[r2SCAN+SOC] orthorhombic BiCsNa₂ (space group Pmmn), pressure: 3 GPa: mean atomic volume = 30.2 Å³/atom
[DFT-HSE06] tetragonal CoTi₂ (space group I4/mcm), with the lattice vectors of Zr₂Co: frequency of the lowest Γ-point optical mode (negative values denote imaginary frequencies) = -35.03 cm⁻¹
[HSE03+SOC] Hf4C3N (space group Cmmm): density of states within about 0.2 eV of the Fermi energy = 0.136 states/eV per atom
[DFT-r2SCAN] monoclinic Al₃As₂InSb₂ (space group Cm), (010) biaxial strain, ε = -0.8%: E_strain = 1.371 meV/atom, mean in-plane normal stress in the tension-positive convention = -1.011 GPa